Calculated properties

Crystal  Symmetry  Functional  Remark  Result
AlAs4B2Ga  Cm  TPSSh  -  theoretical smallest direct gap 1.407 eV
FeRh2Sn  I4/mmm  rev-vdW-DF2  not the ground state  density of states within about 0.4 eV of the Fermi level 1.248 states/eV per atom; largest spin moment on one atom 2.982 μB